| crystal | system | theory | remark | fractional coverage based on van der Waals radii | diameter of the largest gap in the layer [Å] | mean molecular height above the surface, measured to the topmost atom [Å] |
|---|---|---|---|---|---|---|
| dehydrated amorphous SiO₂ with 1.4 free OH groups per nm² and strained, exposed Si atoms | inhibitor layer of aniline (bound by aniline → C6H6N* + H*, opening a bond of the surface), A = 1.45 nm², θ = 0.7 molecules nm⁻² | r2SCAN+rVV10 | one patch of a glass that a learned potential made; sensitive to the site; the slab has a lower form | 0.24 | 8.0 | 3.1 |
| clean C54-TiSi₂(001) surface | inhibitor layer of butylphosphonic acid (bound by BuPO3H2 → PC4H10O3* + H*), A = 1.57 nm², θ = 0.6 molecules nm⁻² | r2SCAN+rVV10 | sensitive to the site; the slab has a lower form | 0.28 | 8.4 | 5.0 |
| adsorbate-free amorphous HfO₂ | full inhibitor layer of butanethiol (bound by BuSH → C4H9S* + H*), A = 1.19 nm², θ = 0.8 molecules nm⁻² | r2SCAN+rVV10 | one more molecule would fit; one patch of a glass that a learned potential made | 0.33 | 7.6 | 3.4 |
| clean TiN(100) surface | inhibitor layer of trimethylamine (bound by NMe3 → C3H8N* + ½ H2), A = 1.78 nm², θ = 0.6 molecules nm⁻² | r2SCAN+rVV10 | its electronic state is in doubt; this layer may not form | 0.16 | 12.4 | 3.9 |
| bare Ru(0001) | inhibitor layer of trimethoxy(propyl)silane (bound by Si(nPr)(OMe)3 → SiC6H15O3* + ½ H2), 1.57 nm² cell, 0.6 molecules per nm² | r2SCAN+rVV10 | - | 0.33 | 7.5 | 6.3 |
| amorphous Al₂O₃ film surface with an areal OH density of 7.2/nm² | full inhibitor layer of FC6H4NH2 (bound by FC6H4NH2 + OH* → C6H5NF* + H2O), A = 1.11 nm², θ = 3.6 molecules nm⁻² | r2SCAN+rVV10 | one patch of a glass that a learned potential made; some protons have moved; the full layer is unfavourable at 200 °C and 100 Pa; the slab has a lower form | 0.91 | 1.7 | 4.0 |
| amorphous Si3N4 with 4.3 NH2 and 4.3 NH per nm² | inhibitor layer of acetylacetone (enol) (bound by Hacac + NH2* → C5H7O2* + NH3), 1.16 nm² cell, 0.9 molecules per nm² | r2SCAN+rVV10 | one patch of a glass that a learned potential made; the slab has a lower form; this layer may not form | 0.27 | 7.3 | 4.0 |
| bare W(110) | inhibitor layer of butanethiol (bound by BuSH → C4H9* + S* + ½ H2), 1.48 nm² cell, 0.7 molecules per nm² | r2SCAN+rVV10 | the first product reacted further; this form may be reached only by further steps | 0.23 | 8.3 | 5.1 |
| Cu(111) (clean surface) | inhibitor layer of butylsilane (bound by SiH3(nBu) → SiC4H11* + ½ H2), A = 1.48 nm², θ = 0.7 molecules nm⁻² | r2SCAN+rVV10 | - | 0.25 | 8.1 | 4.5 |
| Mo(110) (clean surface) | inhibitor layer of bis(dimethylamino)dimethylsilane (bound by SiMe2(NMe2)2 → SiC6H17N2* + ½ H2), A = 1.54 nm², θ = 0.7 molecules nm⁻² | r2SCAN+rVV10 | - | 0.35 | 7.2 | 5.2 |
| Co(0001) (clean surface) | full inhibitor layer of bis(dimethylamino)dimethylsilane (bound by SiMe2(NMe2)2 → SiC6H17N2* + ½ H2), A = 1.47 nm², θ = 0.7 molecules nm⁻² | r2SCAN+rVV10 | another form might fill its gaps | 0.36 | 6.7 | 5.2 |